Within r2SCAN+rVV10, a HgCdSe2(101) slab (I-42d) (terminated by half a layer of Hg, with Se and Cd beneath, from the bulk band edges) is found to have an ionisation energy of 5.9 eV.

a Ti4AlBi2(101) slab (I4/mcm) (Ti-terminated, with Bi beneath) was studied in r²SCAN, where its vacuum work function equals 3.9 eV.

In on the Sn site (In_Sn) in SrZnSn(PO4)2 (P-1) was studied in r2SCAN with HSE06 band edges, where its ZPL position for electron capture by a center of charge 0 equals 2.73 eV, its relaxation energy for electron capture in charge state 0 equals 1.48 eV, its ⟨ħω⟩ (e⁻ capture, initial q = 0) equals 46 meV, its Huang–Rhys factor (lower bound) for electron capture in the 0 charge state equals 32.2, its classical electron capture barrier for charge state 0 equals 0.26 eV and its free-to-bound emission peak (radiative electron capture, initial q = 0) equals 1.25 eV.

Within HSE06, C on the O site (C_O) in YOF (yttrium oxide fluoride) (P21/c) (remark: further charges may be stable) is found to have a (4+/2+) thermodynamic transition level above the valence band edge of 2.44 eV, a (4+/2+) thermodynamic transition level below the conduction band edge of 4.22 eV, a (2+/+) thermodynamic transition level above the valence band edge of 2.85 eV, a (2+/+) thermodynamic transition level below the conduction band edge of 3.81 eV, a (+/0) thermodynamic transition level above the valence band edge of 3.23 eV and a (+/0) thermodynamic transition level below the conduction band edge of 3.43 eV.

Within r2SCAN+U, a 6H-perovskite Ba3NiRu2O9(0001) slab (terminated by half a layer of Ni, with BaO3 beneath, from the bulk band edges) is found to have a CBM depth below vacuum of 3.3 eV.

Within r2SCAN with HSE06 band edges, a Bi vacancy (V_Bi) in alpha-dibismuth trimolybdenum dodecaoxide (site 4e at 0.09 0.13 0.42, in the growth that favours it most) (remark: further charges may be stable) is found to have an E_form at the VBM (q = +3) of 2.67 eV, an E_form at the VBM (q = +2) of 2.83 eV, an E_form at the VBM (q = +1) of 3.58 eV, an E_form at the VBM (q = 0) of 4.78 eV, an E_form at the VBM (q = -1) of 6.28 eV and an E_form at the VBM (q = -3) of 8.05 eV.

Within HSE06, Li on Zn's site next to Si on Zn's site in wurtzite ZnO (P63mc) (remark: a level of Li_Zn(0) may be missing; Li_Zn probably holds its hole too weakly here) is found to have a pair binding energy for p-type limit, EF = Ev (positive = bound) of 0.96 eV and a pair binding energy for neutral defects (positive = bound) of 3.49 eV.

Within r2SCAN+rVV10, an Ag2Sn3Se4(110) slab (C2/m) (Sn-terminated, with AgSe beneath) is found to have a surface energy γ of 0.4 J/m².